compound	space group	case	method	remark	substitution energy [eV]
HfTiO4	Pmn21	Sb substituting for Ti, 1 in 4	PBEsol	doubtful	6.45
Pb2Bi2Te5	Cm	Sn-on-Bi substitution (site 2 of 2), 1 out of 8	rev-vdW-DF2	doubtful: it includes the strain energy of another functional's geometry	0.07
Cd4S3Te	R-3m	Al substituting for Cd (next to 6 S), 1 in 16	PBEsol	-	-0.62
GeSSe	P3m1	Sb-on-Ge substitution, 1 out of 9	PET-OMAD-S+D3(BJ) (machine-learned potential)	-	0.29